Task: estimate the RPBE result for C interstitial at an asymmetric CSL boundary in bcc Mo, Σ = 17, θ = 61.9°, boundary planes (1 -5 5)/(-7 -1 1) (site ranked 1 of 64 from the most stable by a learned potential, 0.71 solute atoms per nm²) (remark: not checked against measurements).
Answer: energy change on moving the solute from its most stable site in bulk Mo to this site (negative if bound) -2.09 eV